DFT results

r²SCAN on HSE06 geometries run on monoclinic hafnium dioxide, tungsten substitutional on hafnium next to a hydrogen interstitial defect (W(Hf)–H(i)), charge -1, spin 1, about C1 symmetry, nucleus: O with 2 Hf at 2.04 to 2.06 Å and 1 W at 2.18 Å, 2.18 Å from the atom with the most spin (remark: in a test radical the isotropic part was over 25% off the all-electron value) finished: isotropic ¹⁷O hyperfine coupling a = -5.12 MHz, axial ¹⁷O hyperfine coupling b (A∥ = a + 2b) = -1.34 MHz